Sr2UO5 (P21/c) by r2SCAN → volume 16.3 Å³ per atom
CaLaPt5Ge2 (P4/mmm, No. 123) by r2SCAN → volume 18.7 Å³ per atom
V4Mn5Ga (P4/mmm, No. 123) by r2SCAN → volume 13.7 Å³ per atom
C19H18ClNO (P-1, No. 2) by r2SCAN+rVV10 → volume 9.2 Å³ per atom